According to r2SCAN+rVV10, the reaction OH* + Si(nBu)(OH)3 → C4H11O3Si* + H2O (Si(nBu)(OH)3 = butyltrihydroxysilane) on amorphous SiO2 surface with an OH density of 4.1 nm⁻² (surface cell area 1.45 nm²) (remark: one patch of a glass that a learned potential made; the reference surface relaxed to a lower form; the slab has a lower form) has a lower bound on the transition state's imaginary frequency of 784 cm-1. According to r2SCAN+rVV10, the etch step (*Si)2(*SiH)SiH + HF(g) + H2O(g) → (*Si)2(*SiH)SiF + H2(g) + H2O(g) (HF replacing H, with H2O as the proton's relay) on Si(100)(2×1)-H, one H atop each dimer atom (1.18 nm² supercell) has a lower bound on the transition state's imaginary frequency of 417 cm-1.